DFT results

When intermetallic Sm2RuOs3 in P63/mmc is calculated with r2SCAN, the volume is 18.3 Å3/atom.
When Ni3(PO4)2 in Cmce is calculated with r2SCAN+U, the shear modulus of elasticity is 88 GPa and the Young's modulus E is 225 GPa.
When Y4N3 in R-3m is calculated with r2SCAN, the elongation of the Wulff shape is 1, the equilibrium morphology flatness is 1.1, the mean surface energy of the equilibrium morphology is 1.138 J m-2, the formation energy E_f of 5 nm NPs is -1.485 eV atom⁻¹ and the sphericity (Wulff construction) is 0.85.
When interstitial Cu in rock-salt BaO in Fm-3m is calculated with r2SCAN, against HSE06's band edges, the distance of the deepest charge transition level from the closer band edge is 1.14 eV.
When CdIn4Sb4S in R3m is calculated with HSE06, the calculated minimum direct band gap is 0.29 eV and the calculated band-gap energy (incl. SOC) is 0.00 eV.
We ran r2SCAN on intermetallic Zr5Au3 in P4/mmm and found that its bulk modulus K is 129 GPa.
When Pt3P2S8 in P-3m1 is calculated with r2SCAN, the mass per unit volume is 4.57 g/cm³, the decomposition energy ΔEd (compound minus competing phases) is 24 meV atom⁻¹ and the cohesive energy is 4.04 eV atom⁻¹.
We ran r2SCANh on TlAg7Zn16B8O32 in I-42m and found that its calculated band-gap energy (incl. SOC) is 1.78 eV, its mass per unit volume is 6.49 g/cm³ and its decomposition energy ΔEd (compound minus competing phases) is 71 meV atom⁻¹.
When Nb4AlC3 in P63/mmc is calculated with PBEsol, the enthalpy of formation is -0.64 eV atom⁻¹.
We ran the study of doping limits (r2SCAN+rVV10, against HSE06's band edges) on zinc-blende MgSe in F-43m and found that its n-type Fermi-level pinning position below the conduction band edge is -0.70 eV and its VBM-referenced Fermi energy at the hole-doping limit is 0.41 eV.
When Nb2O2(Se2O5)(SeO3)2 in Pc is calculated with HSE06, the calculated band-gap energy is 3.83 eV.
We ran r2SCAN on the (130) facet of potassium platinum germanide (KPtGe2) in Cmcm and found that its specific surface energy is 0.54 J m-2.
When cadmium aluminum bromide (CdAl2Br8) in Pc is calculated with r2SCAN+rVV10, the volume is 31.0 Å3/atom.
We ran r2SCAN+U on zirconium molybdenum oxide (ZrMoO4) in P2/c and found that its bulk modulus K is 210 GPa.
When BaLaTe4 in Pmma is calculated with r2SCAN, the volume is 34.7 Å3/atom.
When the (001) surface of Pd6AgHg5 in P2/m is calculated with RPBE, the RPBE molecular adsorption energy of H2S is -0.11 eV.
We ran r2SCAN+rVV10 on the (10-10) surface of SrZnOTe in P63mc and found that its semi-local DFT electron affinity (EA) is 2.14 eV and its VBM depth below vacuum (semi-local functional) is 4.71 eV.
When magnesium vanadium oxide (MgV4O10) in P-1 is calculated with r2SCAN+U (remark: the magnetic order is undecided), the maximum on-site magnetic moment is 0.69 μ_B, the volume magnetization μ0M is 0.13 T and the energy of the lowest non-ferromagnetic order relative to the ferromagnetic state is 0.0 meV per magnetic atom.
We ran HSE06 on magnesium scandium aluminum oxide (MgScAlO4) in R3m and found that its calculated band-gap energy is 6.11 eV.
We ran the study of a molecule's splitting in DFT (r2SCAN, on a path from the gas that only a learned potential relaxed) on the (0001) facet of D024 TiPd3 (remark: on the second side of (0001)) and found that its energy barrier for dissociating gaseous H2S on the surface (r²SCAN) is 0.00 eV.
We ran r2SCAN+rVV10 on the (100) facet of magnesium mercury cadmium telluride (MgHg2Cd2Te5) in I-4m2 and found that its VBM depth below vacuum (semi-local functional) is 5.28 eV and its semi-local DFT electron affinity (EA) is 4.52 eV.
We ran r2SCANh on hafnium beryllium tin arsenide (HfBe8Sn7As16) in I-4 and found that its enthalpy of formation is -0.28 eV atom⁻¹.
We ran r2SCAN+rVV10 on gallium bismuth telluride (Ga2BiTe) in P-3m1 and found that its calculated band-gap energy is 0.00 eV.
When NbO(AsO4) in P4/n is calculated with r2SCANh, the enthalpy of formation is -2.13 eV atom⁻¹.
We ran HSE06 on rhombohedral Sb2Se3 in R-3m and found that its calculated band-gap energy is 0.38 eV. Experimentally, Sb2Se3 (phase not stated) has a band gap of 1.2 eV (direct, approximate value).
When NbCoBe in Imma is calculated with PBEsol, the shear modulus of elasticity is 98 GPa and the Young's modulus E is 254 GPa.
When GaTeCl in Pnnm is calculated with HSE06, the calculated band-gap energy is 3.03 eV.
We ran r2SCAN on CaSiP2 in P41212 and found that its volume is 21.2 Å3/atom.
When Ni5(SeO3)4Br2 in P-1 is calculated with r2SCAN+U, the mass per unit volume is 4.72 g/cm³ and the decomposition energy ΔEd (compound minus competing phases) is 0 meV atom⁻¹.
We ran r2SCAN on the (110) facet of CsCl-type LiTl and found that its work function Φ is 3.56 eV.
We ran r2SCAN+rVV10 on CdZnGe2P4 in I-4 and found that its volume is 20.9 Å3/atom.
When ScAsO3 in R3m is calculated with HSE06, the calculated band-gap energy is 5.66 eV.